one Re atom on a freestanding ML h-BN membrane with a double-vacancy (DV) defect, adatom at its binding site; r²SCAN+rVV10 (remark: this method missed its lab check); distance from the sheet's mid-plane 0.89 Å
one Sn atom on free-standing monolayer 1H-WS2 with one W vacancy, at the transition state for passing through; r²SCAN+rVV10; distance from the sheet's mid-plane 1.65 Å; Bader charge of Sn 1.33 e; Hirshfeld moment of Sn 0.00 μB; net spin moment 0 μB; shortest Sn-S distance 2.33 Å; deformation energy of the sheet 1.79 eV
molybdenum film growth reaction Mo(CH2CHCH2)4(g) + 8 O3(g) → Mo(s) + 12 CO2(g) + 10 H2(g); RPBE//rev-vdW-DF2 (remark: this method missed its lab check, putting depositions too far uphill); electronic reaction energy -59.78 eV; reaction free energy with each gas at 1 bar (200 °C) -69.17 eV; reaction free energy with each gas at 1 bar (300 °C) -70.83 eV; reaction free energy with each gas at 1 bar (400 °C) -72.49 eV
amorphous 5:1:3 indium-gallium-zinc oxide, In atom (with a share of the trapped electrons; neighbours O at 2.12, 2.13, 2.14 and 2.19 Å; nearest metal In at 3.02 Å; 1.69 Å from the defect) at an O vacancy (charge 0; the missing O was bonded to 4 In; nearest metals In at 1.7 Å, In at 1.9 Å, In at 2.1 Å, In at 2.6 Å and Zn at 3.2 Å); HSE06 ΔSCF on r²SCAN geometries (remark: not checked against measurements; a learned potential made the glass; it may ionize in a larger cell); core-level In 3d binding-energy shift (relative to its element's mean in the defect-free film) -0.49 eV
amorphous In-Ga-Zn oxide (In:Ga:Zn = 1:3:2), O atom (bonded to 1 In and 2 Ga at 1.84 to 2.19 Å), defect-free, quenched sample 5; HSE06 on r²SCAN geometries (remark: such values missed their lab check; a learned potential made the glass); quadrupole coupling C_Q of ¹⁷O 4.53 MHz
B3 aluminium phosphide, Si_P center, -1 charge state, 1 × 10²⁰ defects per cm³, excluding phonon scattering by free carriers; r²SCAN + T-matrix and Boltzmann transport (remark: this method missed its lab check on dopants that give free carriers; the defect's scattering is probably a little low; the change in the bonds probably reaches beyond the atoms calculated); lattice thermal conductivity at 200 K 151 W/(m K); lattice thermal conductivity at 400 K 64.9 W/(m K); lattice thermal conductivity at 600 K 40.7 W/(m K)
nickel disilicide [Fm-3m, cubic], free-standing (111) nanofilm (thickness 0.62 nm), atomic layers: 6, termination: Si on Ni (both surfaces), as-cut outer layer spacing: 0.78 Å, adsorbate: F (ordered, top surface), coverage: 8 atoms/nm², temperature: 300 K, current direction: [10-1]; RPBE on rescaled r²SCAN geometries (remark: not checked against measurements); ballistic conductance per width (Fermi level shifted by -0.2 eV) 7.17 G₀/nm; ballistic conductance per width (Fermi level shifted by -0.1 eV) 6.84 G₀/nm; ballistic conductance per width (Fermi level shifted by +0.1 eV) 3.86 G₀/nm; ballistic conductance per width (Fermi level shifted by +0.2 eV) 3.45 G₀/nm
intact N2 molecule in the interstitial space of amorphous In–Ga–Zn oxide (In/Ga/Zn = 1/2/1), adjacent to a void, where the charge 0 state is an N2 molecule with no metal bound to either N, Fermi energy at the conduction band edge, relative to gaseous N2; HSE06 (relaxed in HSE06) (remark: a learned potential made the glass; not checked against measurements; without dispersion; one site in one model); formation energy (charge 0) 0.84 eV
wurtzite GaN containing 16.7 at.% scandium relative to total cations, (0001)-oriented film at -1% biaxial strain, single Ga40Sc8N48 special quasirandom structure; r²SCAN+rVV10 (remark: this method missed its lab check); optical permittivity perpendicular to c 5.54; optical permittivity along c 5.74
CH3CC* dissociation into CH3C* and C* on the Al-terminated γ-TiAl(110) surface; rev-vdW-DF2; C-C distance in the transition state (breaking bond) 2.10 Å; magnitude of the transition state's imaginary frequency (rigid slab) 410 cm-1; net Bader charge on the adsorbate in the transition state -3.27 e; zero-point correction to the forward barrier -0.07 eV
TiO2 with a rutile-type crystal structure, coherent (001) film in the I212121 phase at 0% biaxial strain, ideal rutile axes chosen so that a ≤ b; PBEsol (remark: not checked against measurements; its symmetry isn't settled); lattice constant a 4.593 Å; lattice constant b 4.593 Å; lattice constant c 2.939 Å; volume per formula unit 31.00 Å³
germanium, Mg_i center, q = +2; HSE06; on-site force constant of Mg (in any direction) 6.2 eV/Å²
slab model of the orthorhombic Pbcn HfO2 (001) surface (free-standing, 5 cation layers), indices based on a 4.9 × 5.7 × 5.2 Å unit cell, bare surfaces; HSE06 on r²SCAN+rVV10 geometries (remark: this method missed its lab check; the k-mesh can miss a band edge); ionisation energy (from the bulk band edge, mean of both faces) 8.40 eV
amorphous Si3N4 film surface with NH2 and NH site densities of 4.3 and 4.3 nm⁻², respectively, reaction [C8H17O3P]H* + MoCl5 → [C8H17O3P]MoCl4* + HCl at a full inhibitor layer of octylphosphonic acid (bound by OctPO3H2 + NH2* → PC8H18O3* + NH3; 4.3 per nm²), in-plane cell area 1.16 nm², pressure of the gas 10 Pa; transition-state theory on rev-vdW-DF2//r²SCAN+rVV10 (remark: not checked against measurements; from a constrained structure, not a true saddle; its edge-sharing tetrahedra may be unusually reactive; one patch of a glass that a learned potential made; the products lie above the transition state; the slab has a lower form; with estimated vibrations); Arrhenius activation energy of the reaction from the adsorbed state (400 °C) 2.34 eV; log10 of the rate constant of the reaction from the adsorbed state in s⁻¹ (400 °C) -6.8; log10 of the reaction probability per collision (400 °C) -21.1
α-cristobalite SiO2(101) surface with 4.9 single silanol groups per nm², C atom (in CH3; bonded to 3 H, and to O of the surface) of reacted CH2 (turned into CH3 (with H from the slab, on O)), coverage = 0.61/nm2; HSE06 ΔSCF on r²SCAN+rVV10 geometries (remark: its lab check passed, but had no case like this; other products may be lower); core-level C 1s binding energy (from the vacuum level of the adsorbate-free surface, calibrated to one measured line) 292.41 eV
a free-standing (001) film of 6 cation layers cut from polar orthorhombic (Pca21) HfO2, polar axis c, 1×2 cell, with 2 × (OH⁻ added on the positive face and H⁺ added on the negative face), doped with 1 Y for Hf and 1 interstitial H per 52 Å² cell, dopants in the outermost cation layer at the polarization's positive face; r²SCAN+rVV10 (remark: this method missed its lab check; includes a lasting rearrangement of the host with the dopants in the middle); segregation energy from the film's middle (negative if favorable) -1.336 eV per Y
InAs(110) clean surface, reaction Ga(CH3)3(g) → Ga(CH3)2* + CH3* (dissociative adsorption; Ga(CH3)2 goes to the As atom and CH3 to the In atom) at two bonded surface atoms (bare In and bare As), surface cell area 1.57 nm²; ωB97M-V//r²SCAN+rVV10 (remark: r2SCAN+rVV10 missed its lab check on barriers); activation barrier (from the adsorbed state) 0.35 eV; transition-state energy (relative to the separated reactants) -0.66 eV; reverse barrier 0.58 eV; overall barrier (largest rise from any state to a later one) 0.35 eV
oxygen vacancy near the a-Al2O3/a-In3GaZn2O8 interface, interface 2, depth 1.4 Å into a-In3GaZn2O8, CN(Ga) = 1, CN(In) = 2, CN(Zn) = 1; HISS (remark: one site in one model; not converged with the cell's size; a lower structure may be missing; the same calculation in HSE06 missed its lab check); effective correlation energy U (charge +1) -0.84 eV
cadmium telluride [F-43m, cubic], In_Cd at the (111) intrinsic stacking fault, q = +1; r2SCAN; Bader charge of In (on the site nearest the fault plane) 0.87 e; distance from In to its nearest atom (on the site nearest the fault plane) 2.829 Å; Bader charge of In (far from the fault) 0.87 e; distance from In to its nearest atom (far from the fault) 2.828 Å
asymmetric 33.6° grain boundary (-2 -13 5)/(-3 -3 2) (Σ33) in fcc Ir; r2SCAN (remark: not checked against measurements); grain boundary energy 1.93 J/m²
gas-phase reaction InCl2(NHEt) → InCl2 + NHEt; a collision-limit estimate on PBE0-D3(BJ) (remark: not checked against measurements); log10 of an upper bound on the high-pressure rate constant in s⁻¹ (200 °C) -7.8; log10 of an upper bound on the high-pressure rate constant in s⁻¹ (300 °C) -3.1; log10 of an upper bound on the high-pressure rate constant in s⁻¹ (400 °C) 0.2
amorphous InGaZnO4, O atom (bonded to 2 In, 1 Ga and 1 Zn; 2.55 Å from the defect) at interstitial H (charge +1; as a hydroxyl; nearest metals Zn at 2.2 Å, In at 2.6 Å, Ga at 2.7 Å, In at 2.8 Å and Ga at 2.9 Å); r2SCAN (remark: such values missed their lab check; a learned potential made the glass); quadrupole coupling C_Q of ¹⁷O -3.37 MHz; field-gradient asymmetry η 0.68
silicon, O_i-V_Si pair, lowest-energy configuration for each charge state; HSE06; transition level above valence band (0/-1) 0.90 eV; pressure coefficient of the transition level's height above the valence band (0/-1) 26 meV/GPa; pressure coefficient of the transition level's depth below the conduction band (0/-1) -43 meV/GPa
substrate-free ZrO2 film with a thickness of 5 cation layers, cut parallel to the (100) plane of the polar Pca21 crystal, bulk P ∥ c, clean slab; LDA on r²SCAN+rVV10 geometries (remark: not checked against measurements; it may have no barrier to the lower form; only metastable); surface energy (mean of both faces) 1.72 J/m2; energy relative to the bulk monoclinic (P21/c) phase 594.0 meV per cation; magnitude of the difference between its faces' vacuum levels 0.01 eV
In-Zn-O in the amorphous phase (In:Zn at. ratio 1:5), Zn atom (with a share of the trapped electrons; neighbours O at 1.91, 2.02 and 2.07 Å; nearest metal Zn at 2.58 Å; 1.79 Å from the defect) at an O vacancy (charge 0; the missing O was bonded to 1 In and 3 Zn; nearest metals Zn at 1.7 Å, Zn at 1.8 Å, Zn at 2.1 Å, In at 2.2 Å and Zn at 2.9 Å); LAK ΔSCF on r²SCAN geometries (remark: not checked against measurements; a learned potential made the glass; it may ionize in a larger cell); core-level Zn 2p binding-energy shift (relative to its element's mean in the defect-free film) -0.39 eV
the aqueous cleavage of the Si-Si bond of SiH(OH)-Si on an edge of a ten-atom cage cut from silicon and capped with H, as on a (100) face (a cluster model of silicon) by HF, 3 further explicit waters, etchant at 1 mol/L, associative path; ωB97M-V/SMD//B3LYP-D4 (remark: this method missed its lab check); Gibbs energy of the reactant complex relative to the separated reactants (25 °C) 17.2 kJ/mol; Gibbs energy of the first intermediate relative to the separated reactants (adduct, 25 °C) 53.7 kJ/mol; Gibbs energy of the second transition state relative to the separated reactants (Si-Si breaks, 25 °C) 66.6 kJ/mol; Gibbs energy of the second intermediate relative to the separated reactants (with the bond broken and a new group on the center, 25 °C) 57.5 kJ/mol; Gibbs energy of the third transition state relative to the separated reactants (2 H transfers, 25 °C) 60.4 kJ/mol; Gibbs energy of the product complex relative to the separated reactants (25 °C) -72.7 kJ/mol
Be-doped tetragonal (P42/nmc) Hf0.5Zr0.5O2 with Be on 6.25% of cation sites and compensating vacancies on 3.12% of O sites, fully relaxed Hf15Zr15Be2O62 supercell, one special quasi-random structure; r²SCAN+rVV10; effective coordination number of Be 4.0; mean bond length of Be 1.681 Å; effective coordination number of Hf 6.4; mean bond length of Hf 2.126 Å; effective coordination number of Zr 6.7; mean bond length of Zr 2.145 Å
reaction Ru(cymene)(chd)* → Ru(chd)* + cymene* on Ru(0001), chd: 1,3-cyclohexadiene, cymene: p-cymene; RPBE//rev-vdW-DF2 (remark: this method puts whole depositions too far uphill); reaction energy (each species adsorbed separately) -2.27 eV
(311) magnesia surface [Fm-3m, cubic], 16.4 Å slab, with a stepped cut in a cell of 5.14 × 5.93 Å at 107°, for the O atom 0.46 Å below the outermost atom; r2SCAN (remark: may depend on the slab's thickness); Bader charge -1.64 e; shortest O-Mg distance 1.864 Å
reaction TiCp(NH)Cl2* → Ti(HCl)CpNCl* on N/Ti-terminated TiN(100); harmonic transition-state theory on r²SCAN+rVV10//rev-vdW-DF2 (remark: the same calculation in rev-vdW-DF2 missed its lab check on barriers; only an estimate, as no saddle converged); log10 of the forward rate constant in s⁻¹ (200 °C) -14.3; log10 of the forward rate constant in s⁻¹ (300 °C) -9.2; log10 of the forward rate constant in s⁻¹ (400 °C) -5.6; log10 of the backward rate constant in s⁻¹ (300 °C) 13.1
tungsten carbide [P-6m2, hexagonal], Ru_W center; optB86b-vdW on r²SCAN geometries (remark: not checked against measurements); solution energy (against bulk Ru and bulk W) 1.22 eV
Ga-Zn-O in the amorphous phase (Ga:Zn at. ratio 5:1), Ga atom (bonded to 4 O; 2.98 Å from the defect) at an O vacancy (charge 0; the missing O was bonded to 2 Ga and 1 Zn; nearest metals Ga at 1.6 Å, Ga at 1.8 Å, Zn at 2.5 Å, Ga at 3.0 Å and Ga at 3.3 Å); r2SCAN (remark: such values missed their lab check; a learned potential made the glass; the sign means little, as η is near 1); quadrupole coupling C_Q of ⁷¹Ga -15.5 MHz; field-gradient asymmetry η 0.90